DFT results

We ran MACE-MPA-0 (machine-learned potential) on Cs₂TaBiO₆ (Fm-3m) and found that its Hill-averaged shear modulus G_H is 55.83 GPa, its E_Hill is 120.3 GPa, its C11 is 111.2 GPa, its C12 is 15.49 GPa, its C44 is 61.89 GPa and its VRH Poisson's ratio is 0.077.
We ran HSE06 on Cs₂AgAuTe₂ (P-6m2) and found that its calculated energy gap is 0.2 eV.
Measurements on unstrained BaMoO4 (scheelite, I41/a) find an optical gap of 4.47 eV (powder, ball-milled 30 min at 850 rpm, crystallite size 27 nm, UV-Vis absorption). When tetragonal BaMoO₄ (biaxial ε_∥ = +0.75%, (001) plane) is calculated with HSE06, the calculated direct band gap is 5.566 eV.
When ReOs (Pmma) is calculated with LDA, the density of states within about 0.4 eV of the Fermi energy is 0.646 states/eV per atom and the enthalpy of mixing ΔH_mix with respect to pure P63/mmc rhenium and P63/mmc osmium is -95.73 meV atom⁻¹.